## TaHfN2 in P4/mmm
LDA results
formation energy: -1.72 eV per atom